Computed values

At the HSE06 level, Se substituting for Sb in NaBeSb (P63/mmc) (1 in 8) shows a calculated widest DOS gap near the Fermi level E<sub>F</sub> of 1.250 eV and a calculated HOMO-LUMO gap of 0.000 eV. According to r²SCAN, the (11-20) surface of Cd2SSe (P3m1) (4.2 Å film) has an ionization potential (IP) of 6.28 eV. According to r²SCAN, the (001) face of In<sub>2</sub>VO<sub>5</sub> (No. 63) (15.4 Å slab) has a total magnetic moment per atom of 0.12 Bohr magnetons per atom. According to SOGGA, the (010) surface of Cs2Li3Br5 (C2/m) (4.3 Å film) has a CBM depth below vacuum of 1.83 eV. At the PBEsol level, Ca4NiS6 (R-3c) shows a ΔE<sub>f</sub> of -1.55 eV atom⁻¹. According to HSE06, the (100) face of KAg<sub>2</sub>VO<sub>4</sub> (No. 121) (11.6 Å slab) has a CBM depth below vacuum of 3.51 eV. At the HISS+SOC level, the (110) face of SrPtO<sub>3</sub> (No. 63) (9.2 Å slab) shows an ionization potential (IP) of 6.30 eV. According to HSE06, the (11-20) face of Ru<sub>3</sub>PtAl<sub>4</sub> (No. 166) (6.3 Å slab) has a density of states within about 0.2 eV of the Fermi energy of 0.358 states/eV per atom.